Within r2SCAN, Na2PtSe2 (Cmc21, No. 36) is found to have an average Bader charge of Na of 0.85 e, an average Bader charge of Pt of -0.21 e and an average Bader charge of Se of -0.75 e. W3Se2S4 (P-6m2, No. 187) was studied in r²SCAN+rVV10, where its principal EFG component V_zz at the Se site equals -6.95 ×10²¹ V/m² and its η_Q(Se) equals 0.00.